Computed values

When triclinic Rb2Cd2OSe2 (P-1, no. 2) is calculated with HSE06 hybrid DFT, the calculated energy gap is 2.4 eV.

We ran r2SCAN+D3(BJ) on the (11-20) rhombohedral MgSc2O surface (R3m, no. 160) (8.0 Å film) and found that its calculated energy gap is 0.0 eV.

When the (110) orthorhombic Ag2CdSiS2Se2 surface (Fmm2, no. 42) (8.5 Å film) is calculated with r2SCAN meta-GGA, the calculated energy gap is 0.5 eV.

When monoclinic HfZr2Se2Te4 (Cm, no. 8) is calculated with HSE03, the calculated energy gap is 0.0 eV.